Simulation summary

Calculations on TaV3O10 (P-4m2) with PET-OMat-S+D3(BJ) (machine-learned potential) yield a bulk modulus of 58 GPa. Calculations on phosphorus on the nitrogen site (site 2 of 2) in Hf7TiC6N2 (Cm) (site fraction 1/4) with PBEsol (remark: doubtful: it relaxed to a cell whose proportions differ from the given one's by over 8%) yield a density of states within about 0.4 eV of the Fermi level of 0.160 states/eV per atom. Calculations on neutral iron on the gallium site in Mn3Fe3Ga2 (Pmmm) (32-atom supercell, elemental reference states) with PBEsol (remark: doubtful) yield a formation energy of 0.5 eV. Calculations on a neutral Mg interstitial in Mg2Cd3S4Te (R3m) (40-atom cell) with LDA yield a computed widest gap near the Fermi level of 0.988 eV and a computed gap between filled and empty levels of 0.000 eV.